Compound	Symmetry	Functional	Result
AlCmO3	R-3c	r²SCAN	mean Bader basin volume V_Bader of Al 3.1 Å3; mean Bader volume per curium atom 15.6 Å3; mean Bader basin volume V_Bader of O 11.4 Å3
Na3Am2(BO3)3	Amm2	r²SCAN	average Bader charge of Na 0.89 e; average Bader charge of Am 2.15 e; average Bader charge of B 2.39 e; average Bader charge of O -1.57 e
HfTiSi2	P21/m	r²SCAN	Ti quadrupolar coupling magnitude 2.94 MHz; highest-frequency Ti NQR line 0.600 MHz
monoclinic PbLi3F7	Cm, No. 8	r²SCAN shifted to the HSE06 gap	direct-transition absorption onset at α = 1 × 10⁴ cm⁻¹ 5.15 eV; calculated excess of the optical onset over the energy gap 0.26 eV; direct-transition absorption onset at α = 10 × 10⁴ cm⁻¹ 5.58 eV; direct absorption coefficient at 589 nm 0.00 per μm; ideal PCE at 0.5 μm absorber thickness (direct transitions only) 0.0 %
orthorhombic Ba5Si2N6	P212121, No. 19	r²SCAN	shear modulus μ 26.0 GPa; Young's modulus E 69.3 GPa; negative ratio of transverse to axial strain 0.33; volumetric mass density 5.60 g/cm3; inverse volume compressibility 67.2 GPa; universal anisotropy index A^U 0.15
LaSc2Pd9	P4/mmm	r²SCAN	average Bader charge of La 1.44 e; average Bader charge of Sc 1.67 e; average Bader charge of Pd -0.53 e
trigonal UY2Ba3O9	P-3m1, No. 164	r²SCAN	first-neighbor distance r(U–O) 2.08 Å; first-neighbor distance r(Y–O) 2.18 Å; first-neighbor distance r(Ba–O) 2.90 Å
tetragonal ZnAgCaGe2	I-4m2, No. 119	r²SCAN	electron occupation of the 4p subshell per germanium atom 3.7; band center ε_4p − E_F of occupied Ge states -3.17 eV
LiSrVF6	P-31c	r²SCAN+U shifted to the HSE06 gap	n(0) 1.45; ε_∞ 2.12; refractive index at 589 nm 1.46; double refraction at long wavelengths 0.004; optical birefringence at 589 nm 0.005; V-number 81
tetragonal GaInMg2Ba	I4mm, No. 107	r²SCAN	λ at the reflectance dip 430 nm; R at the reflectance dip 42 %
tetragonal Cu2ErDyO2Se2	P4mm, No. 99	r²SCAN	effective mass of holes in the a–b plane 0.60 m₀; m_h* along c 2.9 m₀
monoclinic AlNaSeS	Cc, No. 9	r²SCAN	conduction-band effective mass 4° off the bc-plane normal 0.27 m₀; m_e*[010] 0.28 m₀; effective electron mass at 4° to the c direction 0.30 m₀